Compound, Symmetry, Functional, Remark, Magnetization M [μB per atom]
monoclinic K2In2BiSb, Cm, r2SCAN+rVV10, -, 0.00
GaSiAsSe, R3m, r2SCAN, -, 0.00
monoclinic NaHoF4, C2, r2SCAN, 4f moments left out, 0.00
MgBeTe2, Pna21, HSE06, -, 0.00
NbPtGa, F-43m, r2SCAN, -, 0.00
orthorhombic Li3Mn5Ni5Ge5, Pmmn, r2SCAN, -, 0.00
ZnBe4Te5, I-4m2, r2SCAN, -, 0.00
tetragonal SrCuSF, P4/nmm, r2SCAN, -, 0.00